First-principles data

NiPt2Se3 [P42/mbc] by DFT-HSE06 → cell volume per atom 19.0 A^3/atom
Al3CuSrZn [P-6m2] by DFT-PBEsol → bulk elastic modulus 73 GPa
BiGe2InTe6 [R3] by r²SCAN+rVV10 → magnetic moment 0.00 μ_B/atom
GeSiTe3 [R-3] by r²SCAN+D4 → bulk elastic modulus 28 GPa
K2SnSi3O9·H2O [P21/c] by DFT-r2SCAN → CB to CB+1 separation ΔE at the CBM k-point 1.04 eV, minimum energy spacing between the highest and second-highest valence bands near the band edge 0.00 eV, mh* along the lightest direction 7.40 m_0, hole effective mass in the heaviest direction 24.41 m_0, splitting between the spin-up and spin-down valence band maxima 0.00 eV, VB1–VB2 splitting at the VBM 0.06 eV
Sc2Zr [Cmcm], (100) surface by DFT-r2SCAN → surface energy γ 1.20 J m-2
Br2CZr2 [P-3m1] by DFT-PBEsol → lowest principal resistivity ρ_min at 300 K (phonon scattering only) 32.10 micro-ohm cm, electrical resistivity anisotropy ratio (max/min) 116.77, electron-phonon resistivity at 77 K in the Ziman approximation 5.30 micro-ohm cm, phonon-limited temperature coefficient of resistivity α (300 K) 0.408 % per K, electron momentum relaxation time at 300 K (Drude model) 20.0 fs, ħω_p (PBEsol) 2.26 eV
Ga [Fm-3m] by DFT-r2SCAN → density 6.47 g/cm3, E_coh per atom 2.70 eV per atom, density of states at the Fermi level 0.40 per eV per atom [measured: Ga (complex, Cmce): density = 5.91 g/cm³ (298 K); Ga (orthorhombic, Cmce): cohesive energy = 2.81 eV per atom]
Hf2Zr2Os2PdPtSb4 [Pmm2] by DFT-r2SCAN → rigidity modulus 70 GPa, E 181 GPa
BiCa3Te2(01-11) slab [P-3m1] by r²SCAN+rVV10 → work function φ 2.80 eV
AlSe3Tl [Cc] by DFT-r2SCAN → electronic dielectric permittivity εel (r2SCAN meta-GGA) 8.20
BiCuO5V [P212121] by DFT-r2SCAN (remark: the magnetic order is undecided) → largest atom-resolved magnetic moment 0.66 Bohr magnetons, magnetization 0.11 T, energy advantage of parallel spin alignment over the best alternative arrangement 0.0 meV per magnetic atom
CdCu2S4Si [I-42m], temperature: 600, bands: hse06, carriers: holes, doping: 21 by AMSET (r²SCAN's bands fitted to HSE06's, with spin-orbit coupling) → p-type Seebeck coefficient S (AMSET, p = 10²¹ cm⁻³, T = 600 K) 163 uV/K, maximum p-type power factor at 600 K from AMSET 72.0 μW/(cm K²), maximum p-type power factor along the best axis at 600 K from AMSET 80.6 μW/(cm K²), ratio of the maximum p-type power factor along the best axis to the worst-axis power factor at the same carrier concentration (AMSET, 600 K) 1.5, maximum p-type thermoelectric figure of merit at 600 K (assumed κL) 1.41
AgGaGe2P4(213) slab [I-42m] by DFT-r2SCAN → surface energy γ 0.72 J m-2
Mg2Nb2O7 [C2/m] by DFT-HSE06 → magnetic moment 0.00 μ_B/atom
Pd3S(101) slab [Cmcm] by DFT-r2SCAN → surface energy γ 1.14 J m-2
Ge6SiSn [I-42m] by Meep, on r²SCAN with the gap of HSE06 → extinction ratio of the wire grid at 365 nm 48.1 dB, wire-grid transmission for the passed polarisation at 365 nm 56 %
K2MgSn [P63/mmc] by HSE06+D3 → magnetic moment 0.00 μ_B/atom
ScSe4SnY [R3m] by r²SCAN+rVV10 → density 5.06 g/cm3, decomposition energy (negative if stable) 110 meV/atom, E_coh per atom 4.78 eV per atom
AlNaTe3 [Pnma], temperature: 600, bands: hse06, carriers: electrons, doping: 19 by strained cells' levels (r²SCAN, without spin-orbit coupling) → electron DP constant 0.9 eV
Ba4O5Sr [I4/m] by DFT-r2SCAN → E_f -2.79 eV per atom
AlO6RhSr2 [P63mc] by DFT-r2SCAN (remark: only rough, in a semimetal) → ωp,mid/ωp,max (principal values) 1
SSe2 [C2], temperature: 600, bands: hse06, carriers: electrons, doping: 19 by AMSET without the carriers' screening of phonons (r²SCAN's bands fitted to HSE06's, with spin-orbit coupling) → μn at 600 K from AMSET 26 cm²/(V s), electron mobility μe at 600 K along the second-highest-mobility axis (AMSET) 20 cm²/(V s), polar optical phonon (POP) fraction of intrinsic electron scattering at 600 K 35 %, polar optical phonon scattering rate of electrons in the pure crystal at 600 K 37.0 per ps, μn from AMSET at 600 K and 10¹⁹ electrons/cm³ 20 cm²/(V s), σ (AMSET, ne = 10¹⁹ cm⁻³, T = 600 K) 33 S/cm
As10Co5Ni5Sc5TiZr4 [R3m] by DFT-r2SCAN → decomposition energy (negative if stable) 39 meV/atom